Computed values

According to DFT-HSE06, tetragonal BiZr2 in I4/mmm has a computed band gap of 0.00 eV.